Computed values

SnNi6TeSe (space group I4mm, No. 107), (100) surface, 5.6 Å thin film | HSE06 (remark: doubtful: the cells may differ in a second way, such as a distortion that only some of them made, so their differences needn't come from the stated change) | work function: 4.76 eV
ZrHf3N (space group Pm-3m, No. 221) | HISS | volume: 18.4 Å³ per atom
HfZr2Cr2N5 (space group C2/m), (100) surface, 10.4 Å film | HSE06 (remark: doubtful) | work function: 3.04 eV
CuZr8 (space group I4/mmm, No. 139) | PET-MAD-S 1.6 (machine-learned potential) (remark: doubtful: it relaxed to a cell whose proportions differ from the given one's by over 8%) | elastic constant C44: 34.98 GPa | Poisson's ratio (Hill average): 0.375 | longitudinal speed of sound in a polycrystal: 4.059 km/s | transverse speed of sound in a polycrystal: 1.815 km/s | elastic Debye temperature: 218.5 K
Pt3RhZr2Si4 (space group P-4m2, No. 115), Hf substituting for Zr (HfZr), 1 of 8 replaced | PBEsol | density of states within about 0.4 eV of the Fermi level: 0.267 states/eV per atom
NbTa2Cr3C6 (space group P3m1, No. 156), P substituting for C (PC) (site 5 of 6), 1 of 24 replaced | HSE06 | net spin moment of the cell: 22.87 μB | largest spin moment on one atom: 2.305 μB
Ir2TaMg (space group P4/mmm, No. 123), neutral Ta-on-Ir antisite (TaIr), relative to the pure elements, supercell of 32 atoms | LDA (remark: doubtful: it includes the strain energy of another functional's geometry) | formation energy: 1.99 eV
Si3C2 (space group Imm2) | LDA | theoretical band gap: 0.00 eV
LaNiCuSi2 (space group P4/nmm), (100) surface, 8.2 Å film | PET-OMat-S (machine-learned potential) | surface energy: 1.32 J/m²
ordered W0.25Mo1.75N (space group Pmm2, No. 25) | PBEsol | density of states within about 0.4 eV of the Fermi level: 0.594 states/eV per atom
ScOF (space group Fddd) | PBEsol | theoretical widest gap near the Fermi level: 4.751 eV | theoretical gap between filled and empty levels: 4.751 eV
SiBi3S6 (space group Cmc21), Sb substituting for Si, 1 in 4 | HSE06 | substitution energy: 0.29 eV
Fe3As (space group P63/mmc, No. 194), (0001) surface, 4.2 Å thin film | PBEsol | work function: 4.63 eV
Rh6PtRu17 (space group C2, No. 5) | rev-vdW-DF2 | density of states within about 0.4 eV of the Fermi level: 0.952 states/eV per atom
PdSr3Ba2 (space group Immm, No. 71) | HSE06 | density of states within about 0.2 eV of the Fermi level: 0.771 states/eV per atom
CdGeN2 (space group Pna21, No. 33), (010) surface, 13.7 Å thin film | r2SCAN | ionization potential: 5.91 eV